formula  functional  remark  dimerisation energy per dimer, negative if bound [eV]
gaseous Al(OCH3)3  RPBE//r²SCAN+rVV10  only r2SCAN+rVV10 has a lab check's verdict  -1.98
gaseous InF(NMe2)2  HSE06-D3(BJ)//r²SCAN+rVV10  only r2SCAN+rVV10 has a lab check's verdict  -2.26